DFT results

PBEsol ΔSCF on r²SCAN+rVV10 geometries predicts that a surface Ni atom (bonded to 4 Si, and to I and Ti of the adsorbate; 0.2 Å above the adsorbate-free surface's top heavy atom) beside intact adsorbed TiI4 on clean NiSi(010) surface (indexed in Pnma with b as the shortest axis) (adsorption density 0.89 nm⁻²) (remark: its lab check passed, but had no case like this; the thin slab distorts; the surface is metastable, as it has a lower form; partly dissociated, with a bond stretched by over 18%; at best metastable, as a reacted form is lower) has a Ni 2p3/2 binding energy shift relative to the substrate peak of -0.60 eV. r²SCAN ΔSCF on r²SCAN+rVV10 geometries gives a surface Ni atom (bonded to 9 Ni, and to Mo of the adsorbate; 0.2 Å below the adsorbate-free surface's top heavy atom) beside the adsorbed product of the step MoCl5 → MoCl4* + Cl* on clean Ni(111) (adsorption density 1.20 nm⁻²) (remark: its lab check passed, but had no case like this; the product may have lower forms; about the mean of a spin-split line) a Ni 2p3/2 binding energy shift relative to the substrate peak of 0.29 eV, a Ni 2p3/2 BE shift from the substrate line (initial-state part only) of -0.05 eV and a Ni 2p3/2 final-state shift vs. the substrate line of 0.34 eV. PBEsol ΔSCF on r²SCAN+rVV10 geometries predicts that a Ni atom (bonded to 6 C, and to Si and Co of the surface) of intact adsorbed NiCp2 on clean CoSi$_{2}$(111) surface with Si–Co–Si trilayer termination (adsorption density 0.91 nm⁻²) (remark: not checked against measurements; partly dissociated, with a bond stretched by over 18%; less sure for a transition metal in a compound) has an E$_{B}$(Ni 2p3/2) + Φ(adsorbate-free surface) − E$_{B}$(Ni 2p3/2 of Ni bonded to 4 C in gas-phase Ni(CO)$_{4}$) of -3.67 eV. PBEsol ΔSCF on r²SCAN+rVV10 geometries gives a Ni atom (in C3NiO3; bonded to 3 C, and to N of the surface) of the adsorbed product of the step Ni(CO)4 → Ni(CO)3* + CO on β-Si3N4(0001) with 6.0 NH2 and 6.0 NH per nm² (coverage 0.67 per nm²) (remark: not checked against measurements; the product may have lower forms; less sure for a transition metal in a compound) a nickel 2p3/2 core-electron binding energy shift (ΔCEBE) from Ni bonded to 4 C in gaseous Ni(CO)$_{4}$ of -3.09 eV.